DFT results

r2SCAN predicts that Sc2B [R-3m] has a largest atom-resolved magnetic moment of 0.05 Bohr magnetons, a magnetisation μ0M of 0.00 T and a min(E_non-FM) − EFM of -14 meV per magnetic atom. r2SCAN gives Mn4Ni3As4 [P-43m] a largest atom-resolved magnetic moment of 3.91 Bohr magnetons, a magnetisation μ0M of 1.11 T, an abs((N_↑ − N_↓)/(N_↑ + N_↓)) at EF of 68 % and a min(E_non-FM) − EFM of 55 meV per magnetic atom. r2SCAN+U+rVV10 predicts that Cr₂SnO₅ [R3̄m] has a largest atom-resolved magnetic moment of 2.42 Bohr magnetons, a magnetisation μ0M of 0.00 T and a min(E_non-FM) − EFM of -23 meV per magnetic atom. r2SCAN predicts that LiCoN [Pnma] has a largest atom-resolved magnetic moment of 1.39 Bohr magnetons, a magnetisation μ0M of 0.00 T and a min(E_non-FM) − EFM of -55 meV per magnetic atom. r2SCAN+rVV10 predicts that Fe₂SiO₃Se [Pbcm] has a largest atom-resolved magnetic moment of 3.19 Bohr magnetons, a magnetisation μ0M of 0.00 T and a min(E_non-FM) − EFM of -107 meV per magnetic atom. r2SCAN+U gives Mn₂MoO₆ [Aea2] a largest atom-resolved magnetic moment of 3.32 Bohr magnetons, a magnetisation μ0M of 0.00 T and a min(E_non-FM) − EFM of -13 meV per magnetic atom. r2SCAN+rVV10 predicts that AlSn₂Se₅F [Cmmm] (remark: the magnetic order is undecided) has a largest atom-resolved magnetic moment of 0.10 Bohr magnetons, a magnetisation μ0M of 0.01 T, an abs((N_↑ − N_↓)/(N_↑ + N_↓)) at EF of 3 % and a min(E_non-FM) − EFM of 1 meV per magnetic atom. r2SCAN gives Fe₂Pd₃CuAl₆ [P3̄m1] a largest atom-resolved magnetic moment of 1.90 Bohr magnetons, a magnetisation μ0M of 0.00 T, an abs((N_↑ − N_↓)/(N_↑ + N_↓)) at EF of 0.00 % and a min(E_non-FM) − EFM of -60 meV per magnetic atom.